DFT results

crystal; case; functional; remark; valence band discontinuity, Ev(Si) − Ev(amorphous SiO2) [eV]; E_CBM(a-SiO2) − E_CBM(Si) [eV]
a stack of SiO2 on Si(001) under 1.5% biaxial compression; interface 2; TASK; "one small model of the interface; the same calculation in HSE06 missed its lab check"; 3.94; 3.75